Within r2SCAN meta-GGA, interstitial H in amorphous In-Ga-Zn oxide (In:Ga:Zn = 1:2:1) (charge -1, with H bonded to Zn at 1.60 Å, Zn at 1.77 Å, and 2.62 Å from the nearest O) (remark: a learned potential made the glass; this method's wavenumbers just missed their lab check) is found to have a highest harmonic wavenumber of H of 1732 cm-1 and a Bader charge of H of -0.44 e.
H_i defect in amorphous In-Zn oxide, cation ratio In:Zn = 1:3 (charge -1, with H bonded to Zn at 1.69 Å, In at 1.88 Å, and 2.46 Å from the nearest O) was studied in r2SCAN meta-GGA (remark: a learned potential made the glass; this method's wavenumbers just missed their lab check), where its highest harmonic wavenumber of H equals 1561 cm-1 and its Bader charge of H equals -0.44 e.
hydrogen-occupied oxygen vacancy (one H) in a-In-Ga-Zn-O, metal atomic ratio In:Ga:Zn = 4:1:1 (charge -1, with H bonded to Zn at 1.60 Å, In at 1.83 Å, and 2.29 Å from the nearest O) was studied in r2SCAN meta-GGA (remark: a learned potential made the glass; this method's wavenumbers just missed their lab check), where its highest harmonic wavenumber of H equals 1731 cm-1 and its Bader charge of H equals -0.37 e.
Within r2SCAN meta-GGA, hydrogen-occupied oxygen vacancy (one H) in a-In-Ga-Zn-O, metal atomic ratio In:Ga:Zn = 5:1:6 (charge -1, with H bonded to Zn at 1.73 Å, In at 1.81 Å, and 2.57 Å from the nearest O) (remark: a learned potential made the glass; this method's wavenumbers just missed their lab check) is found to have a highest harmonic wavenumber of H of 1582 cm-1 and a Bader charge of H of -0.44 e.